When the reaction N-H* + HfCl4 → N-HfCl3* + HCl at a full inhibitor layer of 1,2-ethanedithiol (bound by ethanedithiol + NH2* → C2H5S2* + NH3; 3.4 per nm²), less one molecule per cell, on a-Si3N4 with 4.3 NH2/nm² and 4.3 NH/nm² (cell footprint 1.16 nm², gas pressure set to 10 Pa) is calculated with transition-state theory on ωB97M-V//r2SCAN+rVV10 (remark: not checked against measurements; a lower path may exist; an unconfirmed saddle; its edge-sharing tetrahedra may be unusually reactive; one patch of a glass that a learned potential made; other bonds change too; the reference layer relaxed to a lower form; the slab has a lower form; with estimated vibrations), the log10 of the net turnover frequency in s⁻¹ at 150 °C, neglecting competing reactions is -8.7, the log10 of the net turnover frequency in s⁻¹ at 250 °C, neglecting competing reactions is -5.0 and the log10 of the net turnover frequency in s⁻¹ at 350 °C, neglecting competing reactions is -4.1. When the gas-phase electron-impact dissociative ionization BCl3(PH3) + e⁻ → PH3⁺ + BCl3 + 2e⁻ is calculated with CCSD(T)//ωB97X-D3(BJ) (remark: not checked against measurements), the E_th (thermochemical, 0 K) is 10.03 eV. When the O_i–H_i pair in low quartz (silicon(IV) oxide) (charge 0, C1 symmetry, local vibrational mode: the highest of 2, mainly a stretch of O-H) is calculated with r²SCAN, the Δω_harm (H→D at the defect) is -960.6 1/cm, the ratio of harmonic wavenumbers before and after replacing the H atom in the defect with deuterium is 1.372 and the harmonic ¹⁶O → ¹⁸O isotope shift for the defect O atom is -11.9 1/cm. We ran r²SCAN on dissolved Ru in rhenium (Re) [P6_3/mmc, hexagonal] (remark: this method missed its lab check on differences between solutes) and found that its activation energy for vacancy-mediated diffusion at equilibrium, referenced to the most stable site is 5.15 eV. We ran r2SCAN+rVV10 on Hf(NEt2)4 adsorbed on hydroxylated α-Al2O3(0001), with 15.3 bridging OH per nm² (intact molecule, surface coverage 0.73 nm^-2) and found that its minimum non-bonding H···H separation, adsorbate to surface is 1.96 Å, its largest Hf-N bond length change upon adsorption is 0.029 Å, its largest C-N bond length change upon adsorption is 0.013 Å and its largest C-H bond length change upon adsorption is -0.011 Å. We ran scalar-relativistic Hartree-Fock on an isolated neutral Ca–V atom pair (lowest-energy state found, with respect to the isolated atoms) (remark: not checked against measurements) and found that its interatomic potential energy U(r) at r = 1.1 Å is 55.87 eV, its interatomic potential energy U(r) at r = 1.2 Å is 38.52 eV, its interatomic potential energy U(r) at r = 1.3 Å is 26.91 eV, its interatomic potential energy U(r) at r = 1.4 Å is 19.04 eV, its interatomic potential energy U(r) at r = 1.5 Å is 13.69 eV and its interatomic potential energy U(r) at r = 1.6 Å is 10.08 eV. When an O atom (bonded to 1 In, 1 Ga and 1 Zn at 1.83 to 2.06 Å) in low-density non-crystalline InGaZnO4 (mass density 4.75 g/cm³) (no defects, quench #7) is calculated with HSE06 on r2SCAN geometries (remark: such values missed their lab check; a learned potential made the glass; the sign means little, as η is near 1), the ¹⁷O quadrupole coupling C_Q (eQV_zz/h) is 5.57 MHz. We ran vdW-DF2 on Ti(OiPr)4 adsorbed on bare Mo(110) (coverage 0.65 per nm², intact) and found that its shortest O_ads–Mo_surf bond distance is 2.22 Å. We ran LAK + Boltzmann transport with a constant mean free path on ScNiSn [Pnma, orthorhombic] (r2SCAN-optimized geometry with lattice parameters b < a < c) (remark: the same calculation in r2SCAN missed its lab check; so anisotropic that a polycrystal's value can lie far from the mean) and found that its normal Hall coefficient at 295 K (low field along a, negative for n-type conduction) is 5.63 ×10⁻¹⁰ m³/C, its ordinary R_H (B ∥ b, B → 0, 295 K) is 1.84 ×10⁻¹⁰ m³/C, its low-field ordinary Hall coeff. (295 K, B ∥ c, n-type negative) is 3.28 ×10⁻¹⁰ m³/C and its ordinary Hall effect (OHE) coefficient averaged over orientations at 295 K (weak field, negative for electrons) is 3.58 ×10⁻¹⁰ m³/C. When thermal ALD of Ir on Ir(111) using Ir(Me-amd)(CO)2 and H2O (doses: 10 Pa for 2 s then 100 Pa for 10 s, with 5 s purges, Me-amd: N,N'-dimethylacetamidinate) is calculated with a mean-field microkinetic model on optB88-vdW//rev-vdW-DF2 (worse than guessing on published processes) (remark: this model missed its lab check; the model has no sink for the precursor's carbon, so any that stays limits growth; no growth of Ir, with solid C favoured; that may be false, as this functional puts deposition too far uphill), the net Ir atom uptake per ALD cycle at 100 °C is 0.12 atoms/nm². We ran scalar-relativistic CCSD(T) on an isolated neutral Cu–Bi atom pair (collision: head-on, energy: CM frame, electronic state: lowest found) (remark: not checked against measurements; lacks spin-orbit coupling, which matters here) and found that its distance of closest approach r_0 at E = 1 eV is 1.922 Å, its distance of closest approach r_0 at E = 3 eV is 1.819 Å, its distance of closest approach r_0 at E = 10 eV is 1.630 Å, its distance of closest approach r_0 at E = 30 eV is 1.411 Å and its distance of closest approach r_0 at E = 100 eV is 1.150 Å. We ran ωB97M-V/SMD//B3LYP-D4 on the aqueous cleavage of the Si-Si bond of Si(OH)3-SiH2BH3⁻ (a cluster model of boron-doped silicon) by HF (3 extra explicit H2O, [etchant] = 1 M, associative pathway) (remark: this method missed its lab check; the change with temperature is unreliable) and found that its activation free energy at 80 °C (largest rise from the reactants or any earlier minimum) is 183.4 kJ mol⁻¹ and its log10 k (Eyring, per bond, k in s⁻¹, 80 °C, 1 M etchant) is -14.3.